First-principles data

r2SCAN gives the point defect Pb_Cd in B1 CdO (1 out of 16) an electronic density of states near the Fermi level (within about 0.4 eV) of 0.021 states/eV per atom.
r2SCAN predicts that CoCu₂Al₄ (Cm) has an electronic density of states near the Fermi level (within about 0.2 eV) of 0.330 states/eV per atom, a Hill shear modulus of 47.28 GPa, a Young's modulus (Voigt–Reuss–Hill average) of 126.4 GPa, a polycrystalline Poisson's ratio ν (Hill average) of 0.337, an aggregate compressional wave velocity VP of 6.025 km s⁻¹ and a polycrystalline shear wave velocity of 2.991 km s⁻¹.
LAK predicts that Zr₁₀ZnCdPb₆ (P3̄1m) (remark: doubtful: it includes the strain energy of another functional's geometry) has a mixing energy relative to Zr₅CdPb₃ and Zr₅ZnPb₃ in the P63/mcm structure of 3.661 meV/atom.
vdW-DF-C09 predicts that a (0 1 0)-oriented surface of double perovskite La₂ZnIrO₆ (film 8.6 angstroms in thickness) (remark: doubtful: it includes the strain energy of another functional's geometry) has a surface energy per unit area of 1.72 J m-2.
r2SCAN predicts that a (101̄1)-oriented surface of RuIr₄ (R3̄m) (film 9.3 angstroms in thickness) has a work function Φ of 5.23 eV.
HSE06 predicts that In₄GaP₂As₃ (C2) has a computed largest energy gap near the Fermi level of 0.910 eV and a computed highest occupied to lowest unoccupied eigenvalue gap of 0.910 eV.
rVV10 gives a nanosheet of ordered Hf₀.₇₅Ti₀.₂₅S₂ (R3̄m) (3 layers thick) a cleavage energy Ecl of 0.40 J m-2.
BLYP+D3 gives BiSb5Se9 (P31m) (remark: doubtful: it includes the strain energy of another functional's geometry) an enthalpy of formation of -0.26 eV atom⁻¹.
r2SCAN predicts that the (100) surface of V7Si (I4/mmm) (4.2 Å film) has a mean nearest-neighbour (NN) spacing of 2.305 Å, a film thickness measured between the outermost atomic centers of 2.385 Å and a shortest nearest-neighbor distance of 2.267 Å.
r2SCAN gives the point defect Se_As (next to 2 Cu and 2 Ge) in CuGe₂As₃ (Cm) (1 out of 15) a substitution energy E_sub of 0.13 eV.
rVV10 gives AlAsSiS (P3m1) an atomic volume of 23.1 Å³ per atom.
r2SCAN gives a (112̄0)-oriented surface of LaAlSi₂ (P3̄m1) (film 4.2 angstroms in thickness) a surface energy per unit area of 1.02 J m-2.